First-principles data

Compound, Space group, Functional, Undoped carriers of each sign (900 K) [per cm³]
Sr2HfS4, "Pbam, orthorhombic", r2SCAN+SOC, 1.3e+15